First-principles data

CdZn5Te6 in R3, Ga substituting for Zn (site 3 of 3), 1 in 20 | DD-r2SCANH (remark: doubtful) | net spin moment of the cell 1 μB
SiSn in No. 25, neutral O interstitial (O_i), 24-atom simulation cell | r2SCAN | largest shift of a host atom 0.439 Å
MgV4AlC2 in No. 187, (11-20) facet, film 4.4 angstroms in thickness | HSE06 | work function 3.81 eV
Cs5CuO2Te in No. 123, Cd dopant on a Cu site (Cd_Cu), 1 in every 4 substituted | r2SCAN+D3(BJ)-ATM (remark: doubtful: the moment doesn't fit the electron count, so bands are partly filled on this k-mesh) | net spin moment of the cell 0.754 μB | largest spin moment on one atom 0.011 μB